Simulation summary

DFT (r2SCAN) run on O5 Si1 Sr1 Zr1 in C2/c finished: elastic stiffness constant C11 = 186 GPa, elastic stiffness constant C12 = 69.7 GPa, elastic stiffness constant C13 = 58.4 GPa, elastic stiffness constant C22 = 308 GPa, elastic stiffness constant C23 = 87.4 GPa, elastic stiffness constant C33 = 195 GPa
DFT (r2SCAN) run on Al1 Ni1 Tm1 in P-62m finished: PDOS(EF) of thulium 5d orbitals per eV per atom of Tm = 0.77, PDOS(EF) of nickel 3d orbitals per eV per atom of Ni = 0.47, PDOS(EF) of aluminum 3p orbitals per eV per atom of Al = 0.61
DFT (r2SCAN) run on Ac4AgO7 in C2/m finished: volume = 17.3 A^3/atom
hybrid DFT (HSE06) run on Cl6 Pd1 Re1 in C2/m finished: calculated minimum direct band gap = 1.93 eV
r2SCAN+U run on Na2MnFeF7 in Imma finished: electron effective mass mn* (density of states) = 20 m_0, conduction-band effective DOS at 300 K = 2.2e+21 per cm³, energy distance to the next-lowest conduction band with the same spin orientation = 0.00 eV, separation between the spin-up and spin-down conduction band minima = 2.36 eV, hole effective mass = 4.0 m_0, hole density-of-states effective mass = 4.5 m_0
DFT (r2SCAN) run on B4 W2 Zr1 in Immm finished: Re εr at 633 nm wavelength = 0.02, ε″(633 nm) = 21
r2SCAN shifted to the HSE06 gap run on TiO2 in Pnma finished: refractive index in the long-wavelength limit = 1.92, ion-clamped dielectric constant = 3.68, n at 589 nm = 1.98, static electronic birefringence = 0.043, birefringence at 589 nm = 0.047, Vd = 23 [expt.: TiO2 (anatase, I41/amd): refractive index 2.55 (visible); TiO2 (rutile, P42/mnm): electronic permittivity 7.37 (weighted mean over directions), size of the birefringence 0.287 (at 589 nm)]
r2SCAN+U run on LaCuMgFeO6 in Pc finished: bandgap pressure coefficient αP = -51.6 meV/GPa, calculated dE_g/d ln V = 5.75 eV, calculated volume deformation potential of the minimum direct band gap = 5.75 eV, log-log slope of magnetic moment versus volume = -0.20, bulk modulus −V(∂P/∂V) = 111 GPa
DFT (r2SCAN) run on Ba2Ni3CuSi2 in P3m1 finished: CIELAB lightness = 76, a* (CIELAB colour) = 0.00, CIELAB b* = 9, colour coordinate C* (CIELAB) = 9
DFT (r2SCAN) run on Bi3Ir3O11 in Pn-3 finished: closest Ir–O contact distance = 1.97 Å, closest Bi–O contact distance = 2.24 Å
DFT (r2SCAN) run on BaSrPt8B2 in P6/mmm finished: shear modulus G = 49.9 GPa, modulus of elasticity = 136 GPa, Poisson ratio = 0.36, mass per unit volume = 14.7 g/cm^3, bulk modulus −V(∂P/∂V) = 166 GPa, Ranganathan–Ostoja-Starzewski anisotropy index = 0.32
DFT (r2SCAN) run on Cs1 Cu1 Hf1 S3 in Cmcm finished: conduction-band effective mass along a = 0.27 m_0, electron effective mass along the c axis = 4.9 m_0, electron effective mass me* along the b direction = 35 m_0
DFT (r2SCAN) run on SrIrPd2Al4 in R-3m finished: closest Ir–Al contact distance = 2.54 Å, closest Pd–Al contact distance = 2.57 Å, closest Sr–Al contact distance = 3.34 Å
r2SCAN+rVV10 run on KPbGaTe3 in Cmcm finished: electric field gradient Vzz at K = 0.34 ×10²¹ V/m², EFG asymmetry (K) = 0.65, magnitude of e²qQ/h at the K site = 0.498 MHz, highest zero-field quadrupole resonance frequency of the K nuclei = 0.266 MHz, electric field gradient Vzz at Pb = 9.38 ×10²¹ V/m², EFG asymmetry (Pb) = 0.05
r2SCAN+rVV10 run on Ag1 Bi4 La2 Rh1 in P-4m2 finished: avg. Bader vol. (La) = 23.3 Å^3, avg. Bader vol. (Rh) = 21.8 Å^3, avg. Bader vol. (Ag) = 19.5 Å^3, avg. Bader vol. (Bi) = 32.6 Å^3
r2SCAN+rVV10 shifted to the HSE06 gap run on C30H44S4 in P-1 finished: refractive index in the long-wavelength limit = 1.79, ion-clamped dielectric constant = 3.21, n at 589 nm = 1.86, static electronic birefringence = 0.302, birefringence at 589 nm = 0.395, Vd = 14
r2SCAN+rVV10 run on Cu1 Ni1 Te2 in P-4m2 finished: magnitude of e²qQ/h at the Ni site = 11.2 MHz, highest zero-field quadrupole resonance frequency of the Ni nuclei = 5.58 MHz, electric field gradient Vzz at Te = -12.3 ×10²¹ V/m², EFG asymmetry (Te) = 0.10
DFT (r2SCAN) run on Eu2 Ir1 Mg1 O6 in P21/c, 193Ir Mössbauer parameters finished: Ir Mössbauer isomer shift with respect to iridium metal = -0.45 mm/s
r2SCAN+rVV10 run on Sb3 Sn1 Zn3 in R-3 finished: ε″ (interband, 3 eV) = 18, ε″ (interband, 5 eV) = 7.0
r2SCAN+U run on Cr1 I1 O8 S2 in C2/m finished: volume = 15.9 A^3/atom
DFT (r2SCAN) run on Al4 In1 La2 Zn3 in P-4m2 finished: electric field gradient Vzz at La = 5.70 ×10²¹ V/m², EFG asymmetry (La) = 0.32, magnitude of e²qQ/h at the La site = 28.4 MHz, highest zero-field quadrupole resonance frequency of the La nuclei = 6.02 MHz, electric field gradient Vzz at In = -9.15 ×10²¹ V/m², EFG asymmetry (In) = 0.00
DFT (r2SCAN) run on Ba2 In3 Sr1 in Cmmm finished: ε″ (interband, 0.5 eV) = 40, ε″ (interband, 0.75 eV) = 30, ε″ (interband, 1 eV) = 21, ε″ (interband, 1.25 eV) = 19, ε″ (interband, 1.5 eV) = 19, ε″ (interband, 2 eV) = 16
r2SCAN+rVV10 run on Ce2 Pu1 Rb3 Se6 in C2/m finished: energy above the ground-state hull = 0.0 meV per atom, cohesive energy Ec = 4.54 eV/atom, mass per unit volume = 5.34 g/cm^3
DFT (r2SCAN) run on Y5ScZn4 in Pmmm finished: number of 4d electrons per yttrium atom in filled states = 2.4, occupied Y 4d band centre relative to EF = -1.56 eV, number of 3d electrons per scandium atom in filled states = 1.7, occupied Sc 3d band centre relative to EF = -0.79 eV, number of 3d electrons per zinc atom in filled states = 9.9, occupied Zn 3d band centre relative to EF = -7.19 eV
r2SCAN+U shifted to the HSE06 gap run on Cr1 Mo2 O8 Tl1 in P-3m1 finished: refractive index in the long-wavelength limit = 2.00, ion-clamped dielectric constant = 4.00, n at 589 nm = 2.06, static electronic birefringence = 0.001, birefringence at 589 nm = 0.010, Vd = 24
DFT (r2SCAN) run on Ca2 Pt3 Si4 Zn1 in P-4m2 finished: worst-axis resistivity scaling figure of merit ρ0 × λ = 23.0 ×10⁻¹⁶ Ω m²
DFT (r2SCAN) run on BaZn2In2 in I4/mmm finished: unscreened Drude plasma energy = 5.56 eV, minimum unscreened ħω_p over polarizations = 4.89 eV, lowest plasmon frequency = 10.34 eV, plasmonic quality factor −ε1/ε2 at 633 nm = 0.35, solar absorptance of an opaque sample = 38 %, visible transmittance T_vis at a film thickness of 10 nm = 27 %
DFT (r2SCAN) run on Ag3 Ti2 in P4/nmm finished: worst-axis resistivity scaling figure of merit ρ0 × λ = 57.2 ×10⁻¹⁶ Ω m²
DFT (r2SCAN) run on Ba1 Ga2 Pt5 in Immm finished: closest Pt–Ga contact distance = 2.44 Å, closest Ba–Ga contact distance = 3.31 Å
r2SCAN+rVV10 shifted to the HSE06 gap run on Rb2PrTmS4 in P2/m finished: refractive index in the long-wavelength limit = 2.16, ion-clamped dielectric constant = 4.66, n at 589 nm = 2.26, static electronic birefringence = 0.101, birefringence at 589 nm = 0.129, Vd = 14
r2SCAN+rVV10 run on NaInTe2 in I4/mcm finished: closest In–Te contact distance = 2.82 Å, closest Na–Te contact distance = 3.52 Å
DFT (r2SCAN) run on Nb1 Pd2 Sn2 Y1 in Pmn21 finished: number of 4d electrons per yttrium atom in filled states = 2.1, Y 4d-band center vs. VBM (occupied states) = -2.13 eV, number of 4d electrons per niobium atom in filled states = 4.1, Nb 4d-band center vs. VBM (occupied states) = -2.12 eV, number of 4d electrons per palladium atom in filled states = 9.2, Pd 4d-band center vs. VBM (occupied states) = -3.84 eV